MgHg2S3 (Cc); r2SCAN0; calculated lowest direct band-gap energy E_dir 2.436 eV; median photon energy of the optical transitions 7.173 eV